Computed values

monoclinic SrTiF5 (C2/c, No. 15) by r2SCAN meta-GGA -> maximum local spin moment 0.759 μ_B
tetragonal BaTb2PdO5 (P4/mbm, No. 127) by GGA-PBEsol -> maximum local spin moment 5.797 μ_B
rhombohedral MgMn2SnO6 (R3, No. 146) by PBEsol+U -> maximum local spin moment 4.454 μ_B
gamma-manganese selenide (10-10), 14.3 Å film by PBEsol+U (remark: not the ground state) -> maximum local spin moment 4.596 μ_B
rhombohedral SrMnF6 (R-3m, No. 166) by RS-DDH -> maximum local spin moment 2.689 μ_B
K2CoSnO4 (I-4) by TASK -> maximum local spin moment 2.659 μ_B
Cs2MoOCl5 (I4mm), (100) surface, 14.3 Å film by r²SCAN+D3(BJ) -> maximum local spin moment 0.467 μ_B
Ga4PAs2Sb (Amm2), neutral Sb vacancy, 32-atom cell by r2SCAN meta-GGA (remark: doubtful: the result may have an error that comes from the set-up or the analysis) -> maximum local spin moment 0.097 μ_B
trigonal CaRu2O6 (P-31m, No. 162), neutral O monovacancy, 27-atom cell by r2SCAN meta-GGA (remark: doubtful: differences from other cells or methods may come from unequal k-meshes, smearings or other settings) -> maximum local spin moment 1.657 μ_B
monoclinic Cr2Ga2Se3S3 (Cm, No. 8) by rev-vdW-DF2 -> maximum local spin moment 2.899 μ_B, mixing energy relative to CrGaSe3 and CrGaS3 in the Cmc21 structure 10.01 meV/atom
tetragonal strontium orthostannate (P42/ncm, No. 138), Sn-site Mo, 1 in 4 by HSE06 hybrid DFT (remark: doubtful: differences from other cells or methods may come from unequal k-meshes, smearings or other settings) -> maximum local spin moment 1.224 μ_B
monoclinic Ba2RuO2Se2 (C2/m, No. 12) by r²SCAN+rVV10 -> maximum local spin moment 1.246 μ_B
h-yttrium indium oxide, In-site W, 1 in 6 by HSE06 hybrid DFT (remark: doubtful) -> maximum local spin moment 0.469 μ_B
orthorhombic magnesium orthosilicate (Cmc21, No. 36), Si-site Ru, 1 in 6 by M06 (remark: doubtful: differences from other cells or methods may come from unequal k-meshes, smearings or other settings) -> maximum local spin moment 1.541 μ_B
KLiCu2Cl4 (I222), neutral Cl vacancy, 32-atom cell by HSE06 hybrid DFT (remark: doubtful: the result may have an error that comes from the set-up or the analysis) -> maximum local spin moment 0.127 μ_B
fergusonite lanthanum niobate (C2/c, No. 15), Nb-site Al, 1 in 4 by r2SCAN meta-GGA (remark: doubtful) -> maximum local spin moment 0.645 μ_B